Simulation summary

[r²SCAN+rVV10] free-standing (001) slab of polar orthorhombic (Pca21) ZrO2 with 12 cation layers, polar axis [001], no adsorbates, faces labeled by the initial (as-cut) polarization direction (remark: not checked against measurements; the film left that phase as it relaxed, and what it became depends on the search; the k-mesh can miss a band edge): ionization potential of the positively poled surface = 7.60 eV, ionisation potential at the negatively polarised face = 7.61 eV, electron affinity (EA) on the face with positive polarisation charge = 3.48 eV, electron affinity of the negative polar surface = 3.49 eV, calculated energy gap (counting any surface states) = 4.1 eV
[one-shot HSE06 on r²SCAN+rVV10 orbitals and geometries] a free-standing (011) film of 8 cation layers cut from polar orthorhombic (Pca21) Hf0.5Zr0.5O2, polar axis c, Hf and Zr in alternate planes, 1×2 cell, with 1 × (F⁻ added on the positive face and O replaced by F on the negative face) per 75 Å² cell (remark: not checked against measurements; the k-mesh can miss a band edge): ionization potential of the positively poled surface = 7.66 eV, ionisation potential at the negatively polarised face = 7.87 eV, electron affinity (EA) on the face with positive polarisation charge = 2.61 eV, electron affinity of the negative polar surface = 2.82 eV, calculated energy gap (counting any surface states) = 5.0 eV
[r²SCAN+rVV10] a free-standing (011) film of 6 cation layers cut from monoclinic (P21/c) HfO2, bare (remark: the same calculation in HSE06 missed its lab check; the k-mesh can miss a band edge): IE from the bulk valence band edge (two-face mean) = 6.35 eV